- reaction Zr(CH3)* → Zr* + CH3* on Si-terminated ZrSi2(021) (axes c < a < b): rev-vdW-DF2 (remark: an earlier saddle may be higher) zirconium-carbon distance in the activated complex (bond being broken) 3.39 Å, magnitude of the imaginary frequency at the transition state in the rigid-slab approximation 76 1/cm, Bader charge on the adsorbate in the transition state (net) 0.38 e, zero-point energy correction to the forward activation energy 0.06 eV